With SCAN+rVV10, we obtain for LaPt2Ge (#63) a calculated energy gap of 0.00 eV.

Calculations on the (10-10) facet of Ta2PdAl3 (#194) (film 8.9 angstroms in thickness) with HISS yield a calculated energy gap of 0.00 eV.

With HSE06, we obtain for the (010) facet of K2SrZn2S4 (#12) (film 6.0 angstroms in thickness) a calculated energy gap of 2.61 eV.

Calculations on the (110) surface of MgNi2Sb (Fm-3m) (6.5 Å film) with r²SCAN+rVV10 yield a calculated energy gap of 0.00 eV.

With HSE06, we obtain for the (11-20) facet of SrCa2N2 (#164) (film 5.9 angstroms in thickness) a calculated energy gap of 1.13 eV.

With HSE06, we obtain for the (100) facet of lanthanum platinum borocarbide (#139) (film 7.7 angstroms in thickness) a calculated energy gap of 0.00 eV. Experiment gives bulk LaPt2B2C (LuNi2B2C type, I4/mmm) a band gap of 0 eV (a metal, no gap).

Calculations on the (100) facet of Cd4HgO5 (#12) (film 19.3 angstroms in thickness) with optPBE-vdW yield a calculated energy gap of 0.00 eV.

Calculations on the (11-20) facet of MnNi3Ga2 (#164) (film 8.1 angstroms in thickness) with GGA-PBEsol yield a calculated energy gap of 0.00 eV.

Calculations on a (001) film of Ti2TaNb8 (about 12 Å thick (on the ordered crystal's own axes)) with HSE06 yield a calculated energy gap of 0.00 eV.

Calculations on the (101) facet of Mg5Pt3 (#140) (film 9.4 angstroms in thickness) with LDA yield a calculated energy gap of 0.00 eV.

With HSE06, we obtain for the (11-20) facet of UPt (#166) (film 8.5 angstroms in thickness) a calculated energy gap of 0.00 eV. In experiments on bulk UPt (phase not stated), the band gap is 0 eV (a metal, no gap).

Calculations on In2PAs (#31) with GGA-PBEsol yield a calculated energy gap of 0.00 eV.